{"compound": "Br + Ta system (two neutral atoms in free space)", "system": "lowest electronic state found, unrestricted calculation", "method": "scalar-relativistic ωB97M-V", "remark": "unlike r2SCAN's", "Nα − Nβ at R = 0.4 Å": 0.00, "Nα − Nβ at R = 1.3 Å": 2, "Nα − Nβ at R = 1.4 Å": 2, "Nα − Nβ at R = 1.5 Å": 2, "Nα − Nβ at R = 1.6 Å": 2, "Nα − Nβ at R = 1.8 Å": 2}